| crystal | symmetry | system | functional | substitution energy [eV] |
|---|---|---|---|---|
| BaSrPtGe | R3m | Ga substituting for Ge, 1 in 7 | r²SCAN+SOC | 0.2 |
| B20 RuGe | - | cobalt substitutional on ruthenium (CoRu), on 1 of 16 sublattice sites | MACE-MPA-0 (machine-learned potential) | 0.2 |